Computed values

Within r2SCAN, CaN4Ta2 [Cmcm, orthorhombic] is found to have a density ρ of 9.14 g/cc, an energy relative to the most stable decomposition products of -32 meV/atom and a cohesive energy of the solid of 6.70 eV per atom.
Ba2Nb4O9Ta [P4/mmm, tetragonal] was studied in r2SCAN, where its density ρ equals 7.54 g/cc, its energy relative to the most stable decomposition products equals -8 meV/atom, its cohesive energy of the solid equals 6.80 eV per atom and its total DOS at the Fermi energy equals 0.14 per eV per atom.